crystal, symmetry, system, measured, method, remark, result
diplatinum silicide (Pt2Si), "P31m, #157", -, -, r2SCAN, -, DOS within ~0.4 eV of E_F 0.201 states/eV per atom
Al9CuNiPt4, "Cm, #8", "V(Al)^× (site 1 of 9), 45-atom supercell", -, HSEsol, -, DOS within ~0.4 eV of E_F 0.359 states/eV per atom
PdCoGe4, "R-3m, #166", "Ru(Co), substitution level 1/4", -, r²SCAN+rVV10, -, energy of substitution -0.03 eV
FeTl3Cl5, "Fmmm, #69", "V(Tl)^× (9-fold site), 36-atom supercell, elemental reference states", -, r2SCAN, doubtful: this method may have relaxed the cell to another structure than the given one, defect formation enthalpy ΔH_f 1.08 eV
Sn2CuNi, "P-3m1, #164", "Pb(Sn), substitution level 1/18", -, r²SCAN+SOC, -, DOS within ~0.4 eV of E_F 0.398 states/eV per atom
K2BC3N3, "Fdd2, #43", -, -, HSE06, -, calculated energy band gap 3.49 eV
Al3InAsP3, "Pmm2, #25", -, -, evGW0@r²SCAN, -, calculated energy band gap 2.23 eV
SrSi7P10, "P1, #1", -, -, HSE06, -, E_form -0.32 eV/atom
molybdenum dioxydichloride (MoO2Cl2), -, "F(O) (site 2 of 2) in a sheet, substitution level 1/8", -, r2SCAN, -, net μ_spin per cell 1 μ_B
alpha-magnesium dichloride, -, "2D sheet, 4-layer stack", bulk MgCl2 (R-3m): band gap = 9.2 eV, r²SCAN+D3(BJ), -, calculated energy band gap 6.66 eV
chalcopyrite CuBSe2, I-42d, -, -, HSE06, -, calculated maximum gap around the Fermi energy 2.386 eV; calculated ε(lowest unoccupied) − ε(highest occupied) 2.386 eV
ZnNi4, "I4/m, #87", "(101) surface plane, 8.9 Å thick layer", -, HSE06, -, calculated energy band gap 0.00 eV
Ni6CuIn5, P-6m2, "Cd substituting for In (site 2 of 4), 1 in 15", -, r2SCAN, -, DOS within ~0.4 eV of E_F 0.555 states/eV per atom
CuAu I, -, "(101) surface plane, 19.9 Å thick layer", -, LDA, doubtful: it includes the strain energy of another functional's geometry, surface energy per unit area 1.40 J m⁻²
kesterite CZGS, -, "Rh(Cu) (site 1 of 2), substitution level 1/10", -, optB88-vdW, doubtful: it includes the strain energy of another functional's geometry, energy of substitution 1.69 eV
NiAs-type palladium monotelluride, -, "(11-20) surface plane, 6.2 Å thick layer", -, HSE12s, doubtful, work function 4.87 eV